{"compound": "gaseous GeCl2(CH2CH3)2", "method": "ωB97X-D3(BJ)", "total dipole moment [D]": 3.15}
{"compound": "gaseous OsO3(OH)F", "method": "ωB97X-D3(BJ)", "total dipole moment [D]": 0.75}
{"compound": "gaseous In(C2H5)3", "method": "ωB97X-D3(BJ)", "total dipole moment [D]": 0.01}
{"compound": "gaseous TiH2F2", "method": "ωB97X-D3(BJ)", "total dipole moment [D]": 0.52}
{"compound": "gaseous SiFI3", "method": "ωB97X-D3(BJ)", "total dipole moment [D]": 0.91}
{"compound": "gaseous Hf(NH2)2I2", "method": "ωB97X-D3(BJ)", "total dipole moment [D]": 3.24}
{"compound": "gaseous CH3Si(CH3)2SiHCl2", "method": "ωB97X-D3(BJ)", "total dipole moment [D]": 2.87}
{"compound": "gaseous TiH3I", "method": "ωB97X-D3(BJ)", "total dipole moment [D]": 0.42}
{"compound": "gaseous SiCl3(hmds)", "system": "name: (bis(trimethylsilyl)amino)trichlorosilane", "method": "ωB97M-V without VV10//ωB97X-D3(BJ)", "permanent dipole moment [D]": 2.72}
{"compound": "gaseous GeH3OCH(CH3)2", "method": "ωB97X-D3(BJ)", "total dipole moment [D]": 1.20}
{"compound": "gaseous NbH(NH2)2Cp2", "method": "ωB97X-D3(BJ)", "total dipole moment [D]": 1.70}
{"compound": "gaseous SiH(N(CH3)2)2(NHNH2)", "method": "ωB97X-D3(BJ)", "total dipole moment [D]": 1.36}